- rhombohedral O6Sc2SnSr [R32]: PBE mass per unit volume 4.885 g/cm³, mean nearest-neighbour (NN) spacing 2.052 Å, cell parameter a 5.682 Å, lattice constant c 14.30 Å, average distance from the Sn site to its 3 nearest neighbors 2.005 Å